According to DFT-r2SCAN, KBa4Nb3O12 (space group Im-3m) (no spin) has a formation energy per atom of -3.0 eV/atom.